{"compound": "Ti(0001) on top of GdNbO4(110), fit 3", "method": "r2SCAN+rVV10", "shortest nearest-neighbor distance across the interface [angstrom]": 2.00, "interfacial dipole shift [eV]": 2.79}
{"compound": "2D heterostructure PtO2/MoSe2", "method": "HSE06 with r2SCAN's spin-orbit shift", "calculated band gap Eg of MoSe2 [eV]": 1.79, "calculated band gap Eg of PtO2 [eV]": 3.43}
{"compound": "cubic CdS(110)/Sr2Ta2O7(010) heterostructure, fit 2", "method": "r2SCAN+rVV10 with HSE06 band edges", "valence band step from Sr2Ta2O7 to CdS [eV]": 1.40, "conduction band step from Sr2Ta2O7 to CdS [eV]": -0.850}
{"compound": "cubic GaN(111)A covered by YH2(111)", "method": "r2SCAN+rVV10 with HSE06 band edges", "remark": "this method failed a lab check: a barrier's change between two metals on one substrate", "n-SBH [eV]": 1.46, "p-SBH [eV]": 1.55}
{"compound": "WSi2(110) on top of rhombohedral InSe(0001)", "method": "r2SCAN+rVV10", "shortest nearest-neighbor distance across the interface [angstrom]": 2.58, "interfacial dipole shift [eV]": -0.177}
{"compound": "I-42d MgGeAs2(001) on Cmc21 Sr2Nb2O7(010)", "method": "r2SCAN+rVV10 with HSE06 band edges", "valence band step from Sr2Nb2O7 to MgGeAs2 [eV]": 3.43, "conduction band step from Sr2Nb2O7 to MgGeAs2 [eV]": 0.886}
{"compound": "GaAs/In0.3125Al0.125Ga0.5625As0.5625P0.4375, pseudomorphic on GaAs(001)", "method": "HSE06 + spin-orbit coupling", "conduction band step from GaAs to In0.3125Al0.125Ga0.5625As0.5625P0.4375 [eV]": 0.0993, "valence band step from In0.3125Al0.125Ga0.5625As0.5625P0.4375 to GaAs [eV]": 0.198, "calculated band gap Eg of GaAs [eV]": 1.30, "calculated band gap Eg of In0.3125Al0.125Ga0.5625As0.5625P0.4375 [eV]": 1.60}
{"compound": "orthorhombic Ba4Cu2Sc2O9", "space_group": "#69", "method": "r²SCAN", "modulus of elasticity in shear [GPa]": 48, "E [GPa]": 124}